First-principles data

1. C on N's site with added H near the interface of Si3N4 on the polar faces of GaN, 6.0 Å into the GaN from interface 2, the N face, (000-1), of GaN against Si3N4: r²SCAN (remark: one site in one model; not checked against measurements) EB for H relative to H_i 4.9 Å into GaN (EF at GaN VBM, EB > 0 bound) 0.45 eV, ΔEb (positive if bound) with respect to H_i 4.9 Å deep in the GaN, EF at midgap(GaN) 0.45 eV, energy gained by moving H from an interstitial site 4.9 Å into GaN to the bound site, EF at the conduction-band edge of GaN 0.45 eV